Computed values

We ran r2SCAN with half a core hole on an O atom (neighbours Zn at 1.89 Å (which has 4 O), Zn at 1.96 Å (4 O), Zn at 2.00 Å (5 O), Zn at 2.18 Å (5 O)) in amorphous In-Zn-O with In:Zn = 1:5 (defect-free, quenched sample 4, 1 eV broadening, energy scale calibrated to ZnO's measured peak) (remark: such values missed their lab check; a learned potential made the glass) and found that its O K-edge absorption threshold (taken at a cross-section of 0.25 Mb) is 531.82 eV, its center of gravity of the O K-edge absorption from 528 to 548 eV is 538.83 eV, its position of the 1st of 3 absorption peaks at the O K edge is 535.4 eV, its O K-edge NEXAFS peak energy (2nd peak out of 3) is 538.4 eV and its O K-edge XANES peak position (peak 3 of 3) is 543.7 eV.
We ran r2SCAN with half a core hole on an O atom (neighbours In at 2.03 Å (which has 5 O), In at 2.07 Å (6 O), In at 2.17 Å (6 O)) in amorphous In₂O₃ (a-In₂O₃) (defect-free, quenched sample 7, 1 eV broadening, energy scale calibrated to ZnO's measured peak) (remark: such values missed their lab check; a learned potential made the glass) and found that its O K-edge absorption threshold (taken at a cross-section of 0.25 Mb) is 531.08 eV, its center of gravity of the O K-edge absorption from 528 to 548 eV is 538.41 eV, its position of the 1st of 3 absorption peaks at the O K edge is 533.5 eV, its O K-edge NEXAFS peak energy (2nd peak out of 3) is 538.4 eV and its O K-edge XANES peak position (peak 3 of 3) is 540.8 eV.